With GGA-PBEsol, we obtain for Ta incorporated on the Mg sublattice in chalcopyrite magnesium silicon diphosphide (I-42d) (substitution level 1/10) a total spin magnetic moment of the cell of 1.071 μB and a maximum site-projected spin moment of 0.489 μB.
Calculations on P incorporated on the O sublattice (site 2 of 2) in Li2MnTeO6 (R3) (x_P = 8.33%) with AK13 yield a total spin magnetic moment of the cell of 6.998 μB and a maximum site-projected spin moment of 3.327 μB.
With r²SCAN+rVV10, we obtain for Fe incorporated on the Si sublattice in HP-clinoenstatite magnesium metasilicate (x_Fe = 8.33%) (remark: doubtful: the cell isn't fully relaxed) a total spin magnetic moment of the cell of 4 μB and a maximum site-projected spin moment of 3.039 μB.
Calculations on Zr incorporated on the In sublattice in AgCd2InSe4 (I-42m) (substitution level 1/4) with GGA-PBEsol (remark: doubtful) yield a total spin magnetic moment of the cell of 0.185 μB and a maximum site-projected spin moment of 0.098 μB.
Calculations on Te incorporated on the I sublattice in a sheet of AcFI2 (substitution level 1/18) with HSE yield a total spin magnetic moment of the cell of 1 μB and a maximum site-projected spin moment of 0.720 μB.
With GGA-PBEsol, we obtain for a neutral Ga antisite on the Ni site in UNiGa5 (P4/mmm) (supercell size: 28 atoms) (remark: not the ground state; doubtful) a total spin magnetic moment of the cell of 6.391 μB.
With optB86b-vdW, we obtain for Zr incorporated on the Nb sublattice in B-diniobium pentoxide (substitution level 1/8) a total spin magnetic moment of the cell of 0.999 μB and a maximum site-projected spin moment of 0.496 μB.
Calculations on a neutral Mg vacancy in MgCdZnSe3 (P3m1) (54-atom cell) with GGA-PBEsol (remark: doubtful: the moment doesn't fit the electron count, so bands are partly filled on this k-mesh) yield a total spin magnetic moment of the cell of 1.349 μB and a maximum site-projected spin moment of 0.236 μB.
Calculations on Zn incorporated on the Al sublattice (6-fold site) in a sheet of Al2S3 (dialuminum trisulfide) (substitution level 1/8) with GGA-PBEsol yield a total spin magnetic moment of the cell of 1 μB and a maximum site-projected spin moment of 0.192 μB.
Calculations on F substituting for O (next to 2 Ni and 1 Te) in NiTeO4 (P21/c) (1 in 24) with r²SCAN yield a total spin magnetic moment of the cell of 0.979 μB and a maximum site-projected spin moment of 1.696 μB.
Calculations on O incorporated on the F sublattice (site 6 of 6) in a sheet of CuV2F12 (x_O = 2.08%) with r²SCAN yield a total spin magnetic moment of the cell of 5 μB and a maximum site-projected spin moment of 1.152 μB.
With r²SCAN+rVV10, we obtain for Ge incorporated on the Ga sublattice (site 2 of 8) in Ga8Se5S3 (P3m1) (substitution level 1/24) (remark: doubtful) a total spin magnetic moment of the cell of 0.250 μB and a maximum site-projected spin moment of 0.046 μB.
With GGA-PBEsol, we obtain for As incorporated on the Ni sublattice in Ba3NiO4 (R-3c) (substitution level 1/4) a total spin magnetic moment of the cell of 5 μB and a maximum site-projected spin moment of 1.144 μB.
With LDA, we obtain for Sb incorporated on the Se sublattice (site 1 of 3) in SeS (selenium monosulfide) (P1) (substitution level 1/12) (remark: doubtful) a total spin magnetic moment of the cell of 0.000 μB and a maximum site-projected spin moment of 0.000 μB.
Calculations on a neutral At vacancy defect (site 3 of 4) in CdAt3 (C2) (supercell size: 32 atoms) with GGA-PBEsol yield a total spin magnetic moment of the cell of 1 μB and a maximum site-projected spin moment of 0.133 μB.
Calculations on Cl incorporated on the F sublattice (next to 2 Co) in Ag2CoAlF7 weberite (substitution level 1/28) with GGA-PBEsol yield a total spin magnetic moment of the cell of 12 μB and a maximum site-projected spin moment of 2.629 μB.
Calculations on Bi incorporated on the S sublattice in LiSbS (P2_1/m) (substitution level 1/8) with GGA-PBEsol yield a total spin magnetic moment of the cell of 0.999 μB and a maximum site-projected spin moment of 0.247 μB.
Calculations on Si substituting for S in zinc-blende CdS (F-43m) (1 in 16) with OFR2 yield a total spin magnetic moment of the cell of 2 μB and a maximum site-projected spin moment of 0.361 μB.
With r²SCAN, we obtain for a neutral Tl interstitial in YTlGeBr6 (P312) (27-atom cell) a total spin magnetic moment of the cell of 1 μB and a maximum site-projected spin moment of 0.251 μB.
Calculations on Cu incorporated on the Ni sublattice in O1-nickel(IV) oxide (P-3m1) (substitution level 1/9) with PBEsol+SOC yield a total spin magnetic moment of the cell of 0.999 μB, a maximum site-projected spin moment of 0.376 μB and a maximum absolute site-resolved orbital moment m_orb of 0.026 μB.
Calculations on a neutral interstitial Li atom in ScAuO3 (Cmmm) (supercell size: 30 atoms) with AM05 yield a total spin magnetic moment of the cell of 1 μB and a maximum site-projected spin moment of 0.409 μB.
Calculations on Co incorporated on the Ti sublattice in rhombohedral barium metatitanate (substitution level 1/9) with r²SCAN+rVV10 yield a total spin magnetic moment of the cell of 5 μB and a maximum site-projected spin moment of 3.110 μB.
With r²SCAN, we obtain for In incorporated on the Pb sublattice in AgPb2ClBr4 (C2/m) (substitution level 1/6) a total spin magnetic moment of the cell of 1 μB and a maximum site-projected spin moment of 0.351 μB.
Calculations on a neutral Zn vacancy defect in MgZnO2 (P6_3mc) (supercell size: 32 atoms) with PBEsol+SOC yield a total spin magnetic moment of the cell of 1.988 μB, a maximum site-projected spin moment of 0.389 μB and a maximum absolute site-resolved orbital moment m_orb of 0.007 μB.
With HSEsol, we obtain for N incorporated on the O sublattice (next to 1 Nb and 2 V) in VNbO4 (I-4m2) (substitution level 1/20) a total spin magnetic moment of the cell of 7 μB and a maximum site-projected spin moment of 1.648 μB.
Calculations on Bi incorporated on the Te sublattice (site 1 of 3) in MgTe (magnesium telluride) (R3m) (substitution level 1/21) with r²SCAN+D3(BJ) yield a total spin magnetic moment of the cell of 1 μB and a maximum site-projected spin moment of 0.320 μB.
With LDA, we obtain for a neutral F vacancy defect in RbBiF6 (rubidium hexafluorobismuthate) (R-3) (supercell size: 24 atoms) a total spin magnetic moment of the cell of 1 μB and a maximum site-projected spin moment of 0.348 μB.
Calculations on Pt substituting for Cu in 2H-ScCuO2 (P63/mmc) (1 in 8) with LDA (remark: doubtful: the moment doesn't fit the electron count, so bands are partly filled on this k-mesh) yield a total spin magnetic moment of the cell of 0.878 μB and a maximum site-projected spin moment of 0.327 μB.
With GGA-PBEsol, we obtain for Si incorporated on the Al sublattice (next to 4 As) in In2AlPAs2 (P1) (substitution level 1/4) (remark: doubtful) a total spin magnetic moment of the cell of 0.091 μB and a maximum site-projected spin moment of 0.013 μB.
With r²SCAN, we obtain for As incorporated on the Se sublattice in Sc2SSe2 (Immm) (x_As = 10%) a total spin magnetic moment of the cell of 1 μB and a maximum site-projected spin moment of 0.411 μB.
With HSE, we obtain for Hg incorporated on the Al sublattice (site 1 of 2) in Ga3Al2N4P (Cm) (substitution level 1/6) (remark: doubtful) a total spin magnetic moment of the cell of 0.000 μB and a maximum site-projected spin moment of 0.000 μB.
Calculations on a neutral Cl antisite on the S site in a sheet of AlSCl (supercell size: 36 atoms) with r²SCAN (remark: doubtful) yield a total spin magnetic moment of the cell of 0.500 μB and a maximum site-projected spin moment of 0.009 μB.